First-principles data

Calculations on CaPdP (calcium palladium phosphide) in P6_3/mmc (+2% biaxial strain in (10-10), no Poisson relaxation) with r²SCAN yield a DOS near E_F (about ±0.2 eV) of 0.573 states/eV per atom, a ΔE vs. the undeformed cell of 8.836 meV per atom and a mean biaxial stress (tension positive) of 3.487 GPa.
Calculations on intermetallic Nb3Ru4In in R-3m (+1.5% biaxial strain in (0001), no Poisson relaxation) with PBEsol yield a DOS near E_F (about ±0.2 eV) of 1.096 states/eV per atom, a ΔE vs. the undeformed cell of 11.37 meV per atom and a mean biaxial stress (tension positive) of 7.243 GPa.
Calculations on intermetallic Co2Ag2Sn3 in Amm2 with HSE03 yield a DOS near E_F (about ±0.2 eV) of 0.312 states/eV per atom, a spin polarization P close to the Fermi level of 6.57 % and a maximum spin magnetic moment on a single atom of 1.898 Bohr magnetons.
Calculations on intermetallic PdCoSn6 in R-3 with HSE12 yield a DOS near E_F (about ±0.2 eV) of 0.410 states/eV per atom.
With SG4, we obtain for intermetallic NbCu3Al in Cmcm a DOS near E_F (about ±0.2 eV) of 0.462 states/eV per atom.
Calculations on ordered Hf0.8Zr0.2Mn in P4/mmm with PBEsol (remark: doubtful: the cell isn't fully relaxed) yield a DOS near E_F (about ±0.2 eV) of 1.231 states/eV per atom, a spin polarization P close to the Fermi level of -12.02 % and a maximum spin magnetic moment on a single atom of 0.809 Bohr magnetons.
Calculations on LiO (lithium peroxide) in P6_3/mmc (initial structure: wurtzite) with PBEsol yield a DOS near E_F (about ±0.2 eV) of 1.192 states/eV per atom and a total-energy difference E − E_P63/mmc of 548.6 meV per atom.
With LDA, we obtain for CaY2GaO (calcium yttrium gallium oxide) in P4/mmm a DOS near E_F (about ±0.2 eV) of 0.370 states/eV per atom.
With HSE06, we obtain for La2Ru4GeSb3 in P-4m2 (on the lattice of La2Ni4GeSb3) (remark: doubtful) a DOS near E_F (about ±0.2 eV) of 0.470 states/eV per atom.
With mBEEF, we obtain for intermetallic Mg2Ir2Ga3 in C2/m (-2.4% biaxial strain parallel to (001)) a DOS near E_F (about ±0.2 eV) of 0.337 states/eV per atom.
Calculations on Ag2S3 (silver sulfide) in Immm with r²SCAN yield a DOS near E_F (about ±0.2 eV) of 0.385 states/eV per atom.
With HSE06, we obtain for intermetallic ZrAgZn2 in Fm-3m a DOS near E_F (about ±0.2 eV) of 0.362 states/eV per atom and a mean magnitude of the group velocity on the Fermi surface of 6.565 10⁵ m/s.
With r²SCAN+SOC, we obtain for TiSb3P in Pm (+2% uniaxial strain along [010]) a DOS near E_F (about ±0.2 eV) of 0.623 states/eV per atom.
Calculations on Ba2TcSe4 (barium technetium selenide) in I4/mmm (+2.4% biaxial strain in (100), no Poisson relaxation) with vdW-DF-cx yield a DOS near E_F (about ±0.2 eV) of 0.681 states/eV per atom.
Calculations on Sr2RhCdN (strontium rhodium cadmium nitride) in P4/mmm (lattice parameters set to Sr2RhZnN values) with r²SCAN yield a DOS near E_F (about ±0.2 eV) of 0.353 states/eV per atom, a Hill shear modulus of 37.80 GPa, a VRH Young's modulus of 97.39 GPa, a second-order elastic constant C11 of 127.5 GPa, a second-order elastic constant C12 of 17.82 GPa and a second-order elastic constant C13 of 44.19 GPa.
With PBEsol, we obtain for VFe2S4 (vanadium iron sulfide) in Cm a DOS near E_F (about ±0.2 eV) of 0.612 states/eV per atom.
With r²SCAN, we obtain for Cu4AgAl5 in P4/mmm (+2.4% uniaxial strain along [110]) a DOS near E_F (about ±0.2 eV) of 0.294 states/eV per atom.
Calculations on BaAg2PbSSe3 in Cm with LDA yield a DOS near E_F (about ±0.2 eV) of 0.548 states/eV per atom.
Calculations on TiTe3 (titanium tritelluride) in P4/mmm (-1% biaxial strain parallel to (110)) with SCAN+rVV10 yield a DOS near E_F (about ±0.2 eV) of 0.456 states/eV per atom, a mean magnitude of the group velocity on the Fermi surface of 8.313 10⁵ m/s, a spin polarization P close to the Fermi level of 43.07 %, a maximum spin magnetic moment on a single atom of 1.646 Bohr magnetons, a ΔE vs. the undeformed cell of 3.535 meV per atom and a mean biaxial stress (tension positive) of -1.779 GPa.
Calculations on intermetallic Au3Al in I4/mmm with vdW-DF yield a DOS near E_F (about ±0.2 eV) of 0.322 states/eV per atom and a mean magnitude of the group velocity on the Fermi surface of 10.37 10⁵ m/s.
With PBEsol, we obtain for intermetallic Y4HfNi5 in P4/mmm a DOS near E_F (about ±0.2 eV) of 0.740 states/eV per atom.
Calculations on Nb4C3P in R-3m with TM yield a DOS near E_F (about ±0.2 eV) of 0.423 states/eV per atom.
With PBEsol, we obtain for intermetallic Ti2Nb2IrCu in P4/mmm a DOS near E_F (about ±0.2 eV) of 0.927 states/eV per atom.
With SOGGA, we obtain for intermetallic SrLi2Pd in Cmcm a DOS near E_F (about ±0.2 eV) of 0.385 states/eV per atom.
Calculations on intermetallic CaPdCuGa2 in I-4m2 with HSE06 yield a DOS near E_F (about ±0.2 eV) of 0.342 states/eV per atom.
Calculations on intermetallic Sr3Al2Cd4 in C2/m (lattice parameters set to Sr3Al2Sn4 values) with HSE06 yield a DOS near E_F (about ±0.2 eV) of 0.416 states/eV per atom.
Calculations on LuFeGe2 (lutetium iron germanide) in Cmcm (-3% biaxial strain parallel to (001)) with HSE06 (remark: doubtful: the k-mesh, or the interpolation on it, may be too coarse) yield a DOS near E_F (about ±0.2 eV) of 0.515 states/eV per atom.
Calculations on intermetallic Nb3In in Pm-3n (-1% biaxial strain parallel to (001)) with PBEsol yield a DOS near E_F (about ±0.2 eV) of 1.508 states/eV per atom, a ΔE vs. the undeformed cell of 2.923 meV per atom and a mean biaxial stress (tension positive) of -2.654 GPa.
Calculations on intermetallic Mg3Y4Co2 in P2/m with MS-PBEl yield a DOS near E_F (about ±0.2 eV) of 0.790 states/eV per atom.
Calculations on La4NiPdN4 (lanthanum nickel palladium nitride) in Cmmm with SCAN yield a DOS near E_F (about ±0.2 eV) of 0.132 states/eV per atom.
With r²SCAN, we obtain for BaPdSb2 (barium palladium antimonide) in Cmcm (remark: doubtful) a DOS near E_F (about ±0.2 eV) of 0.300 states/eV per atom.
Calculations on intermetallic TaNbCo3Al3 in P4mm (-1% biaxial strain parallel to (001)) with SCAN (remark: doubtful: the average over energy may be far from the value at the Fermi level itself, and can even change the other way) yield a DOS near E_F (about ±0.2 eV) of 0.915 states/eV per atom.